With harmonic transition-state theory on optB88-vdW//rev-vdW-DF2, we obtain for the reaction cyclo[CCCHCHCHCH]* → cyclo[CCCCHCHCH]* + H* on Si-terminated tetragonal WSi2(112) precovered with 14.5 Si per nm² (1.24 nm² of surface per periodic cell) (remark: the same calculation in rev-vdW-DF2 missed its lab check on clean surfaces' barriers; the surface itself rearranges; an adsorbed state may be short-lived; the barrier may be far too high, as the path may not begin at the reactant's lowest pose; the search may have missed a lower arrangement of the layer) a log10 of the forward rate constant in s⁻¹ (200 °C) of -11.5, a log10 of the forward rate constant in s⁻¹ (300 °C) of -7.3 and a log10 of the forward rate constant in s⁻¹ (400 °C) of -4.3.
With harmonic transition-state theory on r2SCAN+rVV10//rev-vdW-DF2, we obtain for the reaction Ni(dmap)2* + H* → Ni(dmap)* + Hdmap* on Al-terminated Ni2Al3(10-11) (Hdmap: 1-dimethylamino-2-propanol, dmap: 1-dimethylamino-2-propoxide) (remark: the same calculation in rev-vdW-DF2 missed its lab check on barriers; the barrier may be far too high, as the path may not begin at the reactant's lowest pose; an earlier saddle may be higher) a log10 of the forward rate constant in s⁻¹ (200 °C, per site at unit coverages) of -8.0, a log10 of the forward rate constant in s⁻¹ (300 °C, per site at unit coverages) of -4.2, a log10 of the forward rate constant in s⁻¹ (400 °C, per site at unit coverages) of -1.6 and a log10 of the backward rate constant in s⁻¹ (300 °C, per site at unit coverages) of 4.1.
Calculations on the dissociation of adsorbed CH3CH2OH into adsorbed CH3CHOH and H on Ir(111) with 1.9 preadsorbed Cp ligands per nm² (1.61 nm² of surface per periodic cell) with harmonic transition-state theory on optB88-vdW//rev-vdW-DF2 (remark: the same calculation in rev-vdW-DF2 missed its lab check on clean surfaces' barriers; the layer has a lower arrangement that the search missed) yield a log10 of the forward rate constant in s⁻¹ (200 °C) of 5.8, a log10 of the forward rate constant in s⁻¹ (300 °C) of 7.0, a log10 of the forward rate constant in s⁻¹ (400 °C) of 7.9 and a log10 of the backward rate constant in s⁻¹ (300 °C, per site at unit coverages) of 5.5.
Calculations on the reaction CH3CH2OH* → CH3CH2O* + H* on Rh(111) precovered with 1.9 (Cp) per nm² (1.57 nm² cell) with harmonic transition-state theory on r2SCAN+rVV10//rev-vdW-DF2 (remark: the same calculation in rev-vdW-DF2 missed its lab check on clean surfaces' barriers; the slab's lower magnetic state isn't used) yield a log10 of the forward rate constant in s⁻¹ (200 °C) of 7.7, a log10 of the forward rate constant in s⁻¹ (300 °C) of 8.5, a log10 of the forward rate constant in s⁻¹ (400 °C) of 9.1 and a log10 of the backward rate constant in s⁻¹ (300 °C, per site at unit coverages) of 5.3.
Calculations on the reaction SiH(CH3)3* → SiH(CH3)2* + CH3* on Mo(110) precovered with 2.9 (CH3)3CN per nm² (1.75 nm² cell) with harmonic transition-state theory on r2SCAN+rVV10//rev-vdW-DF2 (remark: the same calculation in rev-vdW-DF2 missed its lab check on clean surfaces' barriers; only an estimate, as no saddle converged; may be too fast, as any rise to the separated fragments isn't counted) yield a log10 of the forward rate constant in s⁻¹ (200 °C) of 3.0, a log10 of the forward rate constant in s⁻¹ (300 °C) of 4.3, a log10 of the forward rate constant in s⁻¹ (400 °C) of 5.2 and a log10 of the reaction probability per collision from the gas (300 °C, if the layer doesn't block it) of -8.5.
Calculations on the reaction Si3H8* → SiH3SiH2SiH2* + H* on Ni-terminated δ-Ni2Si(100) (axes b < a < c) precovered with 2.9 CH2CHCH2 per nm² (1.05 nm² of surface per periodic cell) with harmonic transition-state theory on rev-vdW-DF2 (remark: this method missed its lab check on clean surfaces' barriers; the layer rearranges into a higher form than its reference, and a lower one may exist; an adsorbate has partly split; it may split as it lands) yield a log10 of the forward rate constant in s⁻¹ (200 °C) of 9.8, a log10 of the forward rate constant in s⁻¹ (300 °C) of 10.4 and a log10 of the forward rate constant in s⁻¹ (400 °C) of 10.8.
Calculations on the reaction Al(CH3)3* → Al(CH3)2* + CH3* on Al/Ni-terminated NiAl(110) precovered with 3.0 Me-amd per nm² (1.64 nm² cell, Me-amd: N,N'-dimethylacetamidinate) with harmonic transition-state theory on rev-vdW-DF2 (remark: this method missed its lab check on clean surfaces' barriers; the saddle has no imaginary mode on a rigid slab) yield a log10 of the forward rate constant in s⁻¹ (200 °C) of -3.1, a log10 of the forward rate constant in s⁻¹ (300 °C) of -1.1, a log10 of the forward rate constant in s⁻¹ (400 °C) of 0.4, a log10 of the backward rate constant in s⁻¹ (300 °C, per site at unit coverages) of 2.2 and a log10 of the reaction probability per collision from the gas (300 °C, if the layer doesn't block it) of -14.1.
With harmonic transition-state theory on optB88-vdW//rev-vdW-DF2, we obtain for Al(N(CH3)2)2(EtCp)* → Al(N(CH3)2)2* + EtCp* on Al/Co-terminated CoAl(110) (remark: the same calculation in rev-vdW-DF2 missed its lab check on barriers; an adsorbate's ring lies on the surface, and has nearly left its metal) a log10 of the forward rate constant in s⁻¹ (200 °C) of 9.6, a log10 of the forward rate constant in s⁻¹ (300 °C) of 10.3 and a log10 of the forward rate constant in s⁻¹ (400 °C) of 10.9.
Calculations on the reaction Hf(N(CH3)2)2(NH2)(Cp)* → Hf(N(CH3)2)2(Cp)* + NH2* on Hf/N-terminated HfN(100) with harmonic transition-state theory on rev-vdW-DF2 (remark: this method missed its lab check on barriers) yield a log10 of the forward rate constant in s⁻¹ (200 °C) of 4.2, a log10 of the forward rate constant in s⁻¹ (300 °C) of 5.8, a log10 of the forward rate constant in s⁻¹ (400 °C) of 7.0 and a log10 of the backward rate constant in s⁻¹ (300 °C, per site at unit coverages) of 6.8.
With harmonic transition-state theory on r2SCAN+rVV10//rev-vdW-DF2, we obtain for the reaction AlH(CH3)2* → Al(CH3)2* + H* on Al-terminated γ-TiAl(110) precovered with 3.7 CH3CH(CH3)O per nm² (1.37 nm² of surface per periodic cell) (remark: the same calculation in rev-vdW-DF2 missed its lab check on clean surfaces' barriers; an adsorbed state may be short-lived; the layer rearranges into a higher form than its reference, and a lower one may exist; the search may have missed a lower arrangement of the layer; the barrier may be far too high, as the top wasn't joined to the reactant; no saddle, as the path falls straight to the products; the slab's lower magnetic state isn't used; further bonds break past the saddle) a log10 of the forward rate constant in s⁻¹ (200 °C) of 8.2, a log10 of the forward rate constant in s⁻¹ (300 °C) of 9.0 and a log10 of the forward rate constant in s⁻¹ (400 °C) of 9.6.
With harmonic transition-state theory on RPBE//rev-vdW-DF2, we obtain for the reaction Al(CH3)3F* → Al(CH3)2F* + CH3* on Al/Ru-terminated RuAl(110) (remark: a bond is so stretched that an adsorbate may be little more than its pieces) a log10 of the forward rate constant in s⁻¹ (200 °C) of 12.7, a log10 of the forward rate constant in s⁻¹ (300 °C) of 12.8 and a log10 of the forward rate constant in s⁻¹ (400 °C) of 12.9.
With harmonic transition-state theory on optB88-vdW//rev-vdW-DF2, we obtain for the reaction SiH2Cl2* → SiH2Cl* + Cl* on Si-terminated IrSi(011) (axes b < a < c) precovered with 5.1 F per nm² (1.57 nm² of surface per periodic cell) (remark: the same calculation in rev-vdW-DF2 missed its lab check on clean surfaces' barriers; it may split as it lands; only an estimate, as no saddle converged) a log10 of the forward rate constant in s⁻¹ (200 °C) of 3.7, a log10 of the forward rate constant in s⁻¹ (300 °C) of 5.2 and a log10 of the forward rate constant in s⁻¹ (400 °C) of 6.3.
With harmonic transition-state theory on optB88-vdW//rev-vdW-DF2, we obtain for SiCl3N(CH3)2* → SiCl2N(CH3)2* + Cl* on Si-terminated HfSi(210) (b < c < a) (remark: the same calculation in rev-vdW-DF2 missed its lab check on barriers) a log10 of the forward rate constant in s⁻¹ (200 °C) of 10.8, a log10 of the forward rate constant in s⁻¹ (300 °C) of 11.0, a log10 of the forward rate constant in s⁻¹ (400 °C) of 11.2, a log10 of the backward rate constant in s⁻¹ (300 °C, per site at unit coverages) of -7.2 and a log10 of the reaction probability per collision from the gas (300 °C) of 0.0.
With harmonic transition-state theory on r2SCAN+rVV10//rev-vdW-DF2, we obtain for the reaction Co(acac)3* → Co(CH3C(O)CHC(CH2)O)(acac)2* + H* on Co/Si-terminated CoSi(100) precovered with 10.2 H per nm² (1.56 nm² cell, acac: acetylacetonate) (remark: the same calculation in rev-vdW-DF2 missed its lab check on clean surfaces' barriers; the slab's lower magnetic state isn't used; may be too fast, as any rise to the separated fragments isn't counted) a log10 of the forward rate constant in s⁻¹ (200 °C) of 2.2, a log10 of the forward rate constant in s⁻¹ (300 °C) of 3.5, a log10 of the forward rate constant in s⁻¹ (400 °C) of 4.4 and a log10 of the reaction probability per collision from the gas (300 °C, if the layer doesn't block it) of -9.2.
Calculations on the dissociation of adsorbed Mo(NH2)(PF3) into adsorbed Mo(NH)(PF3) and H on Mo/N-terminated β-Mo2N(001) with harmonic transition-state theory on rev-vdW-DF2 (remark: this method missed its lab check on barriers) yield a log10 of the forward rate constant in s⁻¹ (200 °C) of 0.8, a log10 of the forward rate constant in s⁻¹ (300 °C) of 2.8 and a log10 of the forward rate constant in s⁻¹ (400 °C) of 4.2.
With harmonic transition-state theory on RPBE//rev-vdW-DF2, we obtain for the reaction Ru(cymene)(chd)* → Ru(cymene)* + chd* on Ru(10-15) precovered with 0.6 cymene per nm² (1.69 nm² cell, chd: 1,3-cyclohexadiene, cymene: p-cymene) (remark: an adsorbate's ring lies on the surface, and has nearly left its metal; it may split as it lands; the barrier may be far too high, as the path may not begin at the reactant's lowest pose; the layer rearranges into a higher form than its reference, and a lower one may exist; close to its periodic image, so may depend on the cell's size; the search may have missed a lower arrangement of the layer; may be too fast, as any rise to the separated fragments isn't counted) a log10 of the forward rate constant in s⁻¹ (200 °C) of 1.9, a log10 of the forward rate constant in s⁻¹ (300 °C) of 3.9 and a log10 of the forward rate constant in s⁻¹ (400 °C) of 5.4.
With harmonic transition-state theory on r2SCAN+rVV10//rev-vdW-DF2, we obtain for the reaction ZrI4* + SiI3* → ZrI3* + SiI4* on ZrSi2(021) with Si termination (axis convention c < a < b) (remark: the same calculation in rev-vdW-DF2 missed its lab check on barriers; a lower path, on which other bonds change too, may exist; the barrier may be far too high, as the top wasn't joined to the reactant; no saddle, as the path falls straight to the products; further bonds break past the saddle) a log10 of the forward rate constant in s⁻¹ (200 °C, per site at unit coverages) of 7.7, a log10 of the forward rate constant in s⁻¹ (300 °C, per site at unit coverages) of 8.7, a log10 of the forward rate constant in s⁻¹ (400 °C, per site at unit coverages) of 9.3 and a log10 of the backward rate constant in s⁻¹ (300 °C, per site at unit coverages) of 13.1.
With harmonic transition-state theory on optB88-vdW//rev-vdW-DF2, we obtain for SiH3Cl(ads) → SiH3(ads) + Cl(ads) on Si-terminated RhSi(011), MnP structure with axes b < a < c, at an F precoverage of 10.1 nm⁻² (1.58 nm² of surface per periodic cell) (remark: the same calculation in rev-vdW-DF2 missed its lab check on clean surfaces' barriers; the surface itself rearranges; the layer rearranges into a lower form than its reference; an adsorbed state may be short-lived; the layer has a lower arrangement that the search missed; the barrier may be too high, as the path starts above the reactants' lowest state; counts from the reactant's rearranged layer; the top may be too high, as its layer is in a higher form than the reactant's; may include a further rebuilding of the surface; a lower path, on which other bonds change too, may exist; DFT didn't follow the whole path) a log10 of the forward rate constant in s⁻¹ (200 °C) of -23.5, a log10 of the forward rate constant in s⁻¹ (300 °C) of -17.3 and a log10 of the forward rate constant in s⁻¹ (400 °C) of -12.8.
Calculations on the reaction Al(C2H5)I2* → Al(C2H5)I* + I* on Al/Cu-terminated θ-CuAl2(101) with harmonic transition-state theory on RPBE//rev-vdW-DF2 yield a log10 of the forward rate constant in s⁻¹ (200 °C) of 12.4, a log10 of the forward rate constant in s⁻¹ (300 °C) of 12.4, a log10 of the forward rate constant in s⁻¹ (400 °C) of 12.3, a log10 of the backward rate constant in s⁻¹ (300 °C, per site at unit coverages) of 11.4 and a log10 of the reaction probability per collision from the gas (300 °C) of 0.0.
With harmonic transition-state theory on RPBE//rev-vdW-DF2, we obtain for the reaction SiCl* → Cl* + Si* on Ru/Si-terminated CsCl-type RuSi(110) precovered with 6.2 P per nm² (0.97 nm² of surface per periodic cell) (remark: the barrier may be too high, as the path starts above the reactants' lowest state; the surface itself rearranges) a log10 of the forward rate constant in s⁻¹ (200 °C) of 4.5, a log10 of the forward rate constant in s⁻¹ (300 °C) of 6.0 and a log10 of the forward rate constant in s⁻¹ (400 °C) of 7.0.
With harmonic transition-state theory on rev-vdW-DF2, we obtain for the reaction Ni(CH2CHCH2)2* → Ni(CH2CHCH2)(CH2CHCH)* + H* on Si-terminated NiSi2(111) precovered with 5.2 I per nm² (1.15 nm² cell) (remark: this method missed its lab check on clean surfaces' barriers; may be too fast, as any rise to the separated fragments isn't counted) a log10 of the forward rate constant in s⁻¹ (200 °C) of 5.2, a log10 of the forward rate constant in s⁻¹ (300 °C) of 6.5, a log10 of the forward rate constant in s⁻¹ (400 °C) of 7.5 and a log10 of the reaction probability per collision from the gas (300 °C, if the layer doesn't block it) of 0.0.
Calculations on AlH3Cl* → AlH3* + Cl* on Al/Cu-terminated η2-CuAl(001) (axes b < c < a) with harmonic transition-state theory on rev-vdW-DF2 (remark: this method missed its lab check on barriers; an earlier saddle may be higher) yield a log10 of the forward rate constant in s⁻¹ (200 °C) of 9.6, a log10 of the forward rate constant in s⁻¹ (300 °C) of 10.2, a log10 of the forward rate constant in s⁻¹ (400 °C) of 10.6 and a log10 of the backward rate constant in s⁻¹ (300 °C, per site at unit coverages) of 10.7.
Calculations on the surface reaction Al(Me-amd)* ⟶ Al* + Me-amd* on a Co(0001) slab (Me-amd: N,N'-dimethylacetamidinate) with harmonic transition-state theory on r2SCAN+rVV10//rev-vdW-DF2 (remark: the same calculation in rev-vdW-DF2 missed its lab check on barriers) yield a log10 of the forward rate constant in s⁻¹ (200 °C) of -3.7, a log10 of the forward rate constant in s⁻¹ (300 °C) of -1.2, a log10 of the forward rate constant in s⁻¹ (400 °C) of 0.6 and a log10 of the backward rate constant in s⁻¹ (300 °C, per site at unit coverages) of 9.2.
With harmonic transition-state theory on optB88-vdW//rev-vdW-DF2, we obtain for Co(tmeda)Cl2(ads) + SiCl3(ads) → Co(tmeda)Cl(ads) + SiCl4(ads) on CoSi2(111) with Si termination (tmeda: tetramethylethylenediamine) (remark: the same calculation in rev-vdW-DF2 missed its lab check on barriers; close to its periodic image, so may depend on the cell's size; further bonds break past the saddle) a log10 of the forward rate constant in s⁻¹ (200 °C, per site at unit coverages) of 7.3, a log10 of the forward rate constant in s⁻¹ (300 °C, per site at unit coverages) of 8.2 and a log10 of the forward rate constant in s⁻¹ (400 °C, per site at unit coverages) of 8.8.